{"compound": "amorphous InGaZnO4 (cooled at 270 K/ps)", "system": "Zn atom (bonded to 4 O at 1.91 to 2.00 Å), defect-free, quenched sample 6", "method": "LAK on r²SCAN geometries", "remark": "such values missed their lab check; a learned potential made the glass", "⁶⁷Zn quadrupole coupling constant (C_Q) [MHz]": -21.9}